First-principles data

When double perovskite Sr2AlTaO6 (space group Fm-3m) is calculated with DD-RSH-CAM with spin-orbit coupling, the theoretical electronic band gap is 6.48 eV.
We ran r²SCAN+rVV10 on monoclinic Cs2GeSi (space group #15) and found that its theoretical electronic band gap is 1.74 eV.